DFT results

HSE run on LiFeO2 (space group Pnnm) finished: computed bandgap energy = 2.61 eV